Computed values

Ge2STe (P21/m), (010) surface, 6.0 Å film by HISS → computed band gap 1.39 eV
BiSn2In4Co4Sb (Pm, #6) by r²SCAN → computed band gap 0.00 eV